{"formula": "Ba2Sr2Nb2O9", "sg": "#15", "xc": "r2SCANh", "calculated VBM–CBM gap [eV]": 4.5}
{"formula": "rock-salt LaAs", "sg": "Fm-3m", "expt.": "formation enthalpy = -73 kcal/mol (NaCl structure)", "xc": "r²SCAN", "formation energy [eV per atom]": -1.8}
{"formula": "Mg2Ru5Sn3", "sg": "#123", "xc": "r²SCAN", "density [g/cm3]": 9.53, "cohesive energy per atom [eV per atom]": 4.52, "density of states at the Fermi level [per eV per atom]": 0.666}
{"formula": "LiLuSi2N4", "sg": "#82", "xc": "r²SCAN", "cell volume per atom [Å³ per atom]": 11}
{"formula": "LuCrF5", "sg": "#123", "xc": "r2SCAN+U", "cell volume per atom [Å³ per atom]": 20}
{"formula": "La2Ni5H8", "sg": "#157", "xc": "r²SCAN", "density [g/cm3]": 6.27, "energy relative to competing phases [meV atom⁻¹]": 82, "cohesive energy per atom [eV per atom]": 3.68, "density of states at the Fermi level [per eV per atom]": 0.30}
{"formula": "CdNi3S4", "sg": "Pm-3n", "xc": "r²SCAN", "density [g/cm3]": 5.41, "energy relative to competing phases [meV atom⁻¹]": 224, "cohesive energy per atom [eV per atom]": 3.68, "density of states at the Fermi level [per eV per atom]": 0.18}
{"formula": "AlMo(BO3)2", "sg": "#148", "xc": "r2SCAN+U", "formation energy [eV per atom]": -2.7}
{"formula": "TlFeBr3", "sg": "#62", "xc": "r2SCAN+rVV10", "calculated VBM–CBM gap [eV]": 1.1}
{"formula": "CsCoFeO4", "sg": "#82", "xc": "r2SCAN+U+rVV10", "net spin moment [μ_B/atom]": 0.0}
{"formula": "Cs6FeMo2O10", "sg": "P-1", "xc": "r2SCAN+U", "maximum local magnetic moment [μ_B]": 3.15, "saturation magnetic polarisation J_s [T]": 0.00, "magnetic energy difference ΔE = E_other − E_FM (lowest-energy other order) [meV per magnetic atom]": -104}
{"formula": "InSeBr", "sg": "#160", "case": "start: r²SCAN", "xc": "G₀W₀@r2SCAN", "smallest direct quasiparticle gap from G0W0 on top of r2SCAN [eV]": 2.90, "r2SCAN-based G0W0 direct–fundamental gap difference [eV]": 0.08}